Computed values

Task: estimate the DD-PBE0 on r2SCAN+rVV10 geometries result for perovskite-type SrTiO3 ((001) film clamped to the lattice of SrIrO3, space group Ima2) (remark: not checked against measurements).
Answer: theoretical energy band gap 3.58 eV

Q: What does optB88-vdW//r2SCAN+rVV10 give for the reaction Hf(NMe2)4 → C8H23HfN4* + H* (by C-H scission; Hf(NMe2)4 = tetrakis(dimethylamido)hafnium) on W (110), bare (cell footprint 1.13 nm²) (remark: r2SCAN+rVV10 missed its lab check on barriers)?
A: The activation energy from the adsorbed state is 0.44 eV and the transition-state energy referenced to the reactants at infinite separation is -2.92 eV.

Task: estimate the harmonic free energies on optB88-vdW//rev-vdW-DF2 result for NH3 adlayer on Al-terminated Al3Ti(110) (1.4 nm² of surface per periodic cell) (remark: not checked against measurements; rough, and ignores reactions).
Answer: equilibrium adlayer density at 200 °C in 10 Pa NH3 0.0 per nm², equilibrium adlayer density at 300 °C in 10 Pa NH3 0.0 per nm² and equilibrium adlayer density at 400 °C in 10 Pa NH3 0.0 per nm²

Task: estimate the optB88-vdW//rev-vdW-DF2 result for the reaction 2 MoOCl4(g) + 14/3 SiH3Cl(g) → MoSi2(s) + MoO2Cl2(g) + 8/3 SiCl4(g) + 7 H2(g) (remark: this method missed its lab check, putting depositions too far uphill).
Answer: electronic energy change of the reaction, ΔE -4.93 eV, free energy change of the reaction at 200 °C, 1 bar of each gas -6.75 eV, free energy change of the reaction at 300 °C, 1 bar of each gas -7.08 eV and free energy change of the reaction at 400 °C, 1 bar of each gas -7.41 eV